Calculated properties

Calculations on AlGaBSb₃ (No. 44) with LDA yield a bulk modulus of 68 GPa. With rVV10, we obtain for NbHf₂Se₂Te₄ (No. 156) a bulk modulus of 34 GPa. When GaN (Fm-3m) is measured, the bulk modulus is 208 GPa (NaCl type, bulk material, high-pressure phase, high-pressure X-ray diffraction). Calculations on NaCl-type gallium nitride with r2SCAN yield a bulk modulus of 246 GPa. Calculations on AlGa₂InAs₄ (No. 82) with PBEsol yield a bulk modulus of 66 GPa. Calculations on Al₃Ga₂InSb₆ (No. 25) with PBEsol yield a bulk modulus of 51 GPa. Calculations on NaZn2AlSe3S (Cm) with HSE06 yield a bulk modulus of 53 GPa. With PBEsol, we obtain for Pb₂CaSrTeSeS₂ (No. 6) a bulk modulus of 49 GPa. With PET-MAD-S 1.6 (machine-learned potential), we obtain for Pb₄Mg₃S₇ (No. 166) a bulk modulus of 64 GPa. With PET-OMat-S (machine-learned potential), we obtain for Ta4WCr (P4/mmm) a bulk modulus of 208 GPa. Calculations on AgCu₃K₃Cs (No. 25) with PET-OMAD-S (machine-learned potential) yield a bulk modulus of 13 GPa. With SevenNet-0+D3(BJ) (machine-learned potential), we obtain for InYSi₂O₇ (No. 5) a bulk modulus of 140 GPa. With MACE-MPA-0 (machine-learned potential), we obtain for ZnLiZrSc (No. 99) (remark: doubtful: it relaxed to a cell whose proportions differ from the given one's by over 8%) a bulk modulus of 58 GPa. With PET-MAD-S 1.6 (machine-learned potential), we obtain for LiBa₂ (No. 140) a bulk modulus of 9 GPa. Calculations on YAcRb₂S₄ (No. 10) with SevenNet-l3i5 (machine-learned potential) yield a bulk modulus of 34 GPa. Calculations on TiZnAg₂S₂Te₂ (No. 42) with PET-OMAD-S (machine-learned potential) yield a bulk modulus of 57 GPa. Calculations on PbZrBa₂O₆ (No. 225) with PBEsol yield a bulk modulus of 142 GPa.